Simulation summary

monoclinic Yb$_2$GeSe$_4$ (space group P2$_1$/m) by HSE06 hybrid DFT -> calculated least direct gap 1.15 eV
tetragonal Cd$_2$GeSiP$_4$ (space group I-4) by GW (G0W0@r2SCAN) -> calculated least direct gap 2.20 eV, quasiparticle weight at valence top 0.77, quasiparticle weight at conduction bottom 0.78, calculated band gap with spin-orbit coupling 2.15 eV, calculated least direct gap with spin-orbit coupling 2.20 eV